Compound & Symmetry & Case & Theory & Result \\
\hline
antifluorite dilithium telluride & Fm-3m & tellurium-site antimony & the study of a defect (r2SCAN+rVV10, along one configuration coordinate) & room-temperature width of the acceptor's emission band 0.38 eV; defect's Huang-Rhys factor 10.6 \\
CoRuAlSi & Pmma & - & r²SCAN & shear modulus 116 GPa; Young's modulus 298 GPa \\